Calculated properties

crystal  symmetry  theory  net magnetic moment μ [μB per atom]
TlOCl  Pmmn, no. 59  vdW-DF3-opt2  0.00